Q: What does r2SCAN+rVV10 give for RbPdPSe₄ (space group I4/mcm, tetragonal)?
A: The energy offset between the first and second valence bands is 0.22 eV.

Task: estimate the r2SCAN+rVV10 result for C12H6F2N2O2 (space group P-1).
Answer: energy offset between the first and second valence bands 0.44 eV